First-principles data

Formula; Space group; System; Method; Average frequency-normalised phonon broadening at 300 K from r2SCAN+U Boltzmann transport calculations [%]; Relative contribution of phonon coherences to the lattice thermal conductivity at 300 K (BTE, r2SCAN+U) [%]
BaW2O6; #12; temperature: 300; Boltzmann equation in r²SCAN+U; 2.29; 6.09